Computed values

When H at the coincidence interface of Ir(111) with Ti-terminated TiN(111) (one solute atom per 1.02 nm², matched at 16:13 surface cells, rotated by 13.9°, TiN strained by 0.8% and 0.8%) is calculated with r2SCAN (remark: this method missed its lab check; an idealized interface, with no sites tried inside the TiN; the conductor would break within itself first), the Rice-Wang change in the work of separation per solute atom (negative if embrittling) (solute on the Ir fracture surface) is -0.83 eV and the change in the work of separation per area (solute on the Ir fracture surface) is -0.13 J/m².

We ran HSE06 ΔSCF on r²SCAN geometries on the point defect Li_{Ga} in monoclinic gallium(III) oxide (charge -2, on the Ga site with 6 O at 1.94 to 2.07 Å, atom: Ga with 6 O at 1.87 to 2.16 Å, 3.0 Å from the defect) (remark: such values missed their lab check, which had only other elements) and found that its core-level Ga 2p binding-energy shift (relative to the same site in the perfect crystal) is -1.00 eV and its core-level Ga 2p binding-energy shift (relative to the mean over Ga's sites in the perfect crystal) is -1.05 eV.

When an O atom (bonded to 2 In, 1 Ga and 1 Zn; 3.77 Å from the defect) at an O vacancy (charge +2; the missing O was bonded to 3 In and 1 Zn; nearest metals In at 2.3 Å, In at 2.7 Å, Zn at 2.7 Å, In at 2.8 Å and In at 3.4 Å) in a-InGaZnO (In:Ga:Zn = 5:1:3) is calculated with LAK on r²SCAN geometries (remark: such values missed their lab check; a learned potential made the glass; includes a lasting rearrangement of the glass), the quadrupole coupling C_Q of ¹⁷O is 1.33 MHz.

When Al on C's site in C (Fd-3m) (charge +1, 2 unpaired electrons, no free-carrier scattering, 1e20 defects/cm³) is calculated with HSE06 (partly with r²SCAN force constants) + T-matrix and Boltzmann transport (remark: the same calculation in r2SCAN missed its lab check on dopants that give free carriers; leaves out scattering by the defect's spin or reorientation; rough, as its spin state depends on the k-points), the mean phonon-defect scattering rate from the force-constant change alone (4 THz) is 0.51 ns⁻¹, the mean phonon-defect scattering rate from the force-constant change alone (6 THz) is 2.8 ns⁻¹, the mean phonon-defect scattering rate from the force-constant change alone (8 THz) is 10 ns⁻¹, the mean phonon-defect scattering rate from the force-constant change alone (12 THz) is 120 ns⁻¹, the mean phonon-defect scattering rate from the force-constant change alone (16 THz) is 210 ns⁻¹ and the mean phonon-defect scattering rate from the force-constant change alone (24 THz) is 110 ns⁻¹.

We ran r²SCAN on HSE06 geometries on the Hᵢ-V_{Si} associate in zinc blende Si₀.₅Ge₀.₅ (an ordered alloy, charge -2, spin 1/2, about Cs symmetry, nucleus: Si with 4 Ge at 2.41 to 2.47 Å, 2.47 Å from the atom with the most spin, mean of 2 alike) (remark: the isotropic part lacks core polarization) and found that its isotropic ²⁹Si hyperfine coupling a is -56.8 MHz and its axial ²⁹Si hyperfine coupling b (A∥ = a + 2b) is -6.91 MHz.

We ran r2SCAN on an O atom (neighbours Ga at 1.88 Å (which has 4 O), Zn at 2.12 Å (4 O), In at 2.19 Å (5 O), In at 2.25 Å (4 O); 3.18 Å from the defect) at an O vacancy (charge +1; the missing O was bonded to 2 In and 1 Ga; nearest metals In at 2.3 Å, In at 2.4 Å, Ga at 2.9 Å, In at 3.0 Å and Zn at 3.4 Å) in amorphous In-Ga-Zn oxide (In:Ga:Zn = 2:3:1) (remark: not checked against measurements; a learned potential made the glass; it may ionize in a larger cell; this form is never the stable one in HSE06) and found that its isotropic ¹⁷O hyperfine coupling is -99.0 MHz, its principal ¹⁷O hyperfine value (smallest in size) is -89.0 MHz, its principal ¹⁷O hyperfine value (middle in size) is -89.0 MHz and its principal ¹⁷O hyperfine value (largest in size) is -120 MHz.

When interstitial H in amorphous In-Ga-Zn oxide (In:Ga:Zn = 2:1:1) (171-atom sample no. 6, Fermi level at the conduction band minimum, against ½H2) is calculated with r2SCAN (remark: a learned potential made the glass; not checked against measurements; the trap may ionise in a larger cell), the formation energy at the most stable site (charge -1, as a hydroxyl beside two trapped electrons) is 1.01 eV.

We ran ωB97M-V//ωB97X-D3(BJ) on gaseous GaMe2(NMe2) (name: (dimethylamido)dimethylgallium) (remark: the ion is at best metastable) and found that its Ga 4p share of the extra electron's orbital in the relaxed anion is 46 %, its Ga 4s share of the extra electron's orbital in the relaxed anion is 15 %, its H 1s share of the extra electron's orbital in the relaxed anion is 7 %, its N 2p share of the extra electron's orbital in the relaxed anion is 7 %, its C 2p share of the extra electron's orbital in the relaxed anion is 6 % and its share of the extra electron's orbital in the relaxed anion that lies outside the free atoms' occupied shells is 14 %.

When the ionizing collision of an electron with a free IrHCl₃ molecule producing IrCl₃ + H⁺ + 2e is calculated with r²SCAN-D4//ωB97X-D3(BJ) (remark: not checked against measurements), the thermochemical threshold energy at 0 K is 16.27 eV.

When a gain peak (mostly the C-H stretch of CH2 bonded to C and N) in the infrared difference spectrum (after less before, reacting groups only, field normal to the surface, 20 cm-1 line width) of the step Si-H* + Hf(NEtMe)4 → Si-Hf(NEtMe)3* + HNEtMe on Si(100)-(2×1), with one H on each dimer atom (1.2 nm² cell) is calculated with r²SCAN+rVV10 (remark: the product may have lower forms), the harmonic wavenumber is 2949 cm-1.

We ran r²SCAN + harmonic transition-state theory on an O vacancy near the interface of amorphous Al2O3 on amorphous In3GaZn2O8 (0.4 Å into the amorphous Al2O3 from interface 2, total charge +1, reaction: H in the O vacancy → the vacancy + H on a nearby anion) (remark: one path at one site in one model; the products have a lower arrangement; only H's modes are counted; no tunnelling; not checked against measurements) and found that its kinetic isotope effect on the reverse rate, hydrogen over deuterium (at 125 °C) is 4.5 and its kinetic isotope effect on the reverse rate, hydrogen over deuterium (at 400 °C) is 2.5.

We ran binary-encounter-Bethe (BEB) theory on Hartree-Fock orbitals with an ωB97M-V threshold on gaseous RuH2(CO)4 (name: tetracarbonyldihydridoruthenium) (remark: not checked against measurements; Hartree-Fock's electronic state may differ from DFT's) and found that its total electron-impact ionization cross section at 10 eV is 0.0382 Å², its total electron-impact ionization cross section at 12 eV is 0.336 Å², its total electron-impact ionization cross section at 15 eV is 1.51 Å², its total electron-impact ionization cross section at 20 eV is 3.69 Å², its total electron-impact ionization cross section at 30 eV is 8.60 Å² and its total electron-impact ionization cross section at 50 eV is 13.3 Å².

We ran CCSD(T)//PBE0-D3(BJ) on the gas-phase reaction Sn(MeCp)2 → Sn(MeCp) + MeCp (remark: not checked against measurements) and found that its bond dissociation enthalpy at 298 K is 270.7 kJ/mol.

When an O atom (neighbours Ga at 1.88 Å (which has 4 O), Zn at 1.95 Å (4 O), Zn at 2.13 Å (5 O), Zn at 2.25 Å (5 O); 2.31 Å from the defect) at interstitial H (charge 0; as H on metal; nearest metals Zn at 1.7 Å, Ga at 2.8 Å, Ga at 2.8 Å, Zn at 3.0 Å and Zn at 3.1 Å) in a-InGaZnO (In:Ga:Zn = 1:3:2) is calculated with HSE06 on r²SCAN geometries (remark: a learned potential made the glass; the structure isn't a minimum in HSE06; this form is never the stable one in HSE06), the isotropic ¹⁷O hyperfine coupling is -53.0 MHz, the principal ¹⁷O hyperfine value (smallest in size) is -27.0 MHz, the principal ¹⁷O hyperfine value (middle in size) is -27.0 MHz and the principal ¹⁷O hyperfine value (largest in size) is -106 MHz.

We ran r²SCAN+rVV10 on the reaction Si-O + HF → Si-F + H-O of one molecule with one Si-O bond in amorphous SiO2 of low density (at one 1.63 Å bond picked for a low product, with the attacked Si bonded to 4 O, and the leaving O to 2 Si at an angle of 160° to the bond, with the molecule beside it, before it reacts) (remark: the glass is a bond-switching model) and found that its Bader charge of the attacked Si is 3.26 e, its Bader charge of the leaving O is -1.63 e, its Bader charge of the molecule's F is -0.79 e and its Bader charge of the transferred H is 0.76 e.

When CH2NH adsorbed on Sc/Si-terminated ScSi(010) (axes c < a < b) is calculated with optB88-vdW//rev-vdW-DF2 (remark: the same calculation in rev-vdW-DF2 missed its lab check on binding energies), the harmonic free energy of adsorption at 10 Pa (200 °C) is -0.61 eV, the harmonic free energy of adsorption at 10 Pa (300 °C) is -0.36 eV and the harmonic free energy of adsorption at 10 Pa (400 °C) is -0.11 eV.

When the Hᵢ-Hᵢ associate in baddeleyite (zirconium dioxide) (charge 0, C1 symmetry, local vibrational mode: the 3rd highest of 4, a rattling of H2 mixed with its rotation, which is far from harmonic) is calculated with HSE06 at r²SCAN's lattice, the harmonic wavenumber is 1088 cm-1.

When RuH(PF₃)₄ on Ru(0001) is calculated with RPBE//rev-vdW-DF2 (remark: the same calculation in rev-vdW-DF2 missed its lab check; a bond is so stretched that an adsorbate may be little more than its pieces; some starts fell apart, so it may be short-lived), the formation energy (against Ru(s), HF(g), PH3(g) and H2(g)) is -5.29 eV.

We ran transition-state theory on optB88-vdW//r²SCAN+rVV10 (no better than guessing on published processes) on the initial uptake of (ethylcyclopentadienyl)(pyrrolyl)ruthenium with no inhibitor on a-Si₃N₄ (4.3 NH₂/nm², 4.3 NH/nm²) vs. a-SiO₂ (4.1 OH/nm²) (partial pressure of the precursor: 10 Pa) (remark: r2SCAN+rVV10 missed its lab check on sticking probabilities; first steps on ideal surfaces, not a film's selectivity; one patch of a glass that a learned potential made; the limits are for a further step that takes 1 s or no time; the slab has a lower form; this approach missed its lab check on selectivity; uptake on SiO2 is rough) and found that its lower limit of log10 of the uptake rate on Si3N4 over that on SiO2 (250 °C) is -11.9 and its upper limit of log10 of the uptake rate on Si3N4 over that on SiO2 (250 °C) is -9.5.

We ran PBEsol + Kubo-Greenwood on germanium atoms randomly occupying silicon lattice sites in nickel disilicide (Fm3̄m, no. 225) (2.9 defects per 100 lattice sites, i.e. 4% of the Si sublattice, static lattice, directionally averaged) (remark: not checked against measurements; the extrapolation to zero broadening is over 20% unsure; may be somewhat high, as the method gives the perfect crystal a resistivity too) and found that its residual resistivity is 4.7 μΩ cm and its residual resistivity per defect concentration is 1.6 μΩ cm per % of sites.

When the point defect Pt_{Si} in beta-silicon nitride (off-site Pt, q = -4, direction-averaged, carrier scattering not included) is calculated with HSE06 (partly with r²SCAN force constants) + T-matrix and Boltzmann transport (remark: the same calculation in r2SCAN missed its lab check on dopants that give free carriers; the defect's scattering is probably a little low; this method makes the pure crystal's conductivity far too high; a defect's relative effect may be much too large), the threshold defect concentration (lowering the lattice thermal conductivity at 300 K by 10%) is 1.2e+18 cm⁻³ and the threshold defect concentration (lowering the lattice thermal conductivity at 300 K by 50%) is 1.7e+19 cm⁻³.

We ran r²SCAN+rVV10//rev-vdW-DF2 on the (11-21) surface of TaSi2 (P6422) (outer planes as cut: Si/TaSi/TaSi2/TaSi at depths of 0.0/0.1/0.4/0.8 Å) (remark: not checked against measurements) and found that its surface energy is 2.35 J/m².

We ran ωB97M-V without VV10//ωB97X-D3(BJ) on gaseous GeH2(tBu) (name: (tert-butyl)dihydridogermanium) (remark: not checked against measurements) and found that its mean static electronic polarizability is 13.1 Å³.

When the H-transfer step from adsorbed CH₂CHC(O)CCHC to the Mo(110) surface, CH₂CHC(O)CCHC* → CHCHC(O)CCHC* + H* is calculated with harmonic transition-state theory on r²SCAN+rVV10//rev-vdW-DF2 (remark: the same calculation in rev-vdW-DF2 missed its lab check on barriers), the log10 of the forward rate constant in s⁻¹ (200 °C) is 9.0, the log10 of the forward rate constant in s⁻¹ (300 °C) is 9.7, the log10 of the forward rate constant in s⁻¹ (400 °C) is 10.3 and the log10 of the backward rate constant in s⁻¹ (300 °C, per site at unit coverages) is 3.4.

We ran r2SCAN on polar Pca2₁ ZrO₂ containing Y on 6.25% of cation sites together with compensating O-site vacancies on 1.56% of O sites ((001)-oriented film, ε = 0% (biaxial), one Zr₃₀Y₂O₆₃ special quasirandom structure, monodomain, x1 along the long cell axis, x3 along P referenced to fluorite) (remark: not checked against measurements) and found that its elastic constant C44 is 80 GPa, its elastic constant C55 is 72 GPa and its elastic constant C66 is 106 GPa.

When a pair of neutral H and Mg atoms in vacuum (lowest state found, a positive value means Mg is the positive end of the dipole) is calculated with scalar-relativistic r²SCAN, the dipole moment (0.05 Å apart) is -0.05 D, the dipole moment (0.07 Å apart) is -0.09 D, the dipole moment (0.1 Å apart) is -0.14 D, the dipole moment (0.125 Å apart) is -0.19 D, the dipole moment (0.15 Å apart) is -0.24 D and the dipole moment (0.2 Å apart) is -0.32 D.

When a Ti atom (bonded to 4 I, and to Ni of the surface) of intact adsorbed TiI4 on clean NiAl(110) slab (surface concentration Γ = 1.08 nm⁻²) is calculated with RPBE ΔSCF on r²SCAN+rVV10 geometries (remark: its lab check passed, but had no case like this; its calibration, in a metal, may not carry over; at best metastable, as a reacted form is lower; less sure for a transition metal in a compound), the core-level Ti 2p3/2 binding energy (from the Fermi level, calibrated to one measured line) is 454.61 eV.

When the reaction RhO(EtCp)* → RhO* + (EtCp)* on Rh(211) is calculated with harmonic transition-state theory on rev-vdW-DF2 (remark: this method missed its lab check on barriers; the saddle has no imaginary mode on a rigid slab; the barrier may be far too high, as the path may not begin at the reactant's lowest pose), the log10 of the backward rate constant in s⁻¹ (300 °C, per site at unit coverages) is 9.8.

When the point defect V_{La} in A-type lanthana (charge 0, spin 1/2, about C1 symmetry, nucleus: O with 4 La at 2.37 to 2.49 Å, 3.76 Å from the atom with the most spin) is calculated with HSE06 (remark: a lower, rearranged state exists; the state is in doubt), the principal ¹⁷O hyperfine value (smallest in size) is 0.02 MHz, the principal ¹⁷O hyperfine value (middle in size) is -0.02 MHz, the principal ¹⁷O hyperfine value (largest in size) is -7.23 MHz and the core-polarization part of the isotropic ¹⁷O hyperfine coupling is 1.90 MHz.

We ran rev-vdW-DF2//r²SCAN+rVV10 on the reaction H2O → OH* + H* (dissociative adsorption) on W(110) clean surface (1.13 nm² surface cell) (remark: r2SCAN+rVV10 missed its lab check on barriers) and found that its activation barrier (from the adsorbed state) is 0.46 eV, its transition-state energy (relative to the separated reactants) is -0.26 eV and its reverse barrier is 1.62 eV.

When Re on Zr's site at the I2 stacking fault on (0001) in Zr (P63/mmc) is calculated with r2SCAN (remark: not checked against measurements; a lower structure may be missing; may be too low, as whole planes slid), the segregation energy (on the site nearest the fault plane, negative if bound) is -0.022 eV and the segregation energy (on the lowest site near the fault, negative if bound) is -0.373 eV.

When the gas-phase reaction CH3CH2SH + SiCl(OSiH3)3 → HCl + Si(OSiH3)3(SCH2CH3) (second reactant: a molecular model of a chloride; surface modeled: silica) is calculated with r²SCAN-D4//ωB97X-D3(BJ) (remark: not checked against measurements), the activation enthalpy at 298 K (from separated reactants, singlet path) is 92.5 kJ/mol.